DFT results

- gaseous acac, name: the neutral radical of the acetylacetonato ligand: B2GP-PLYP-D3(BJ)//ωB97X-D3(BJ) (remark: not checked against measurements) first vertical ionization energy 9.87 eV, adiabatic ionization potential with rearrangement of the cation 8.32 eV, VEA 2.53 eV, vertical detachment energy of the anion 3.09 eV
- the gas-phase dissociative electron attachment e⁻ + InH(NMe2)2 → InH(NMe2) + NMe2⁻: PBE0-D3(BJ)//ωB97X-D3(BJ) (remark: not checked against measurements) thermodynamic energy threshold E_thr at 0 K 1.93 eV